{"formula": "amorphous SiO2 with 4.1×10¹⁴ OH/cm²", "case": "reaction O-H* + Hf(NEtMe)4 → O-Hf(NEtMe)3* + HNEtMe (with further changes of bonds; Hf(NEtMe)4 = tetrakis(ethylmethylamido)hafnium), lateral cell area: 1.45 nm²", "xc": "r2SCAN+rVV10", "remark": "one patch of a glass that a learned potential made; other bonds change too; the slab has a lower form", "length of the new Hf-O bond in the product [Å]": 1.94}
{"formula": "amorphous Al2O3 with 7.2×10¹⁴ OH/cm²", "case": "reaction O-H* + HfCp2Me2 → O-Hf(C5H5)Me2* + CpH (HfCp2Me2 = bis(cyclopentadienyl)dimethylhafnium), lateral cell area: 1.11 nm²", "xc": "r2SCAN+rVV10", "remark": "one patch of a glass that a learned potential made; the slab has a lower form", "length of the new Hf-O bond in the product [Å]": 1.90}
{"formula": "monoclinic HfO2(001) with a bridging hydroxyl coverage of 7.6 OH/nm²", "case": "reaction O-Hf(NMe2)3* + H2O → O-Hf(NMe2)2(OH)* + HNMe2 (co-reactant's ligand exchange; following O-H* + Hf(NMe2)4 → O-Hf(NMe2)3* + HNMe2; the grafted Hf is bonded to two O and one OH of the surface), 1.06 nm² slab cell", "xc": "r2SCAN+rVV10", "Hf-O bond length of the newly formed bond in the product [Å]": 2.30}